DFT results

compound, space group, theory, formation energy [eV per atom]
K₂Ce(NO₃)₆, #14, DFT (r2SCAN), -0.96